First-principles data

HISS gives a Se vacancy with added 2 F near the interface of amorphous HfO2 on monolayer WSe2 (1.6 Å into the monolayer WSe2 from interface 1) (remark: one site in one model; one charge is only metastable; the same calculation in HSE06 missed its lab check) a transition level above valence band of monolayer WSe2 (-2/-3) of 1.87 eV and a transition level above valence band of monolayer WSe2 (-3/-4) of 1.95 eV.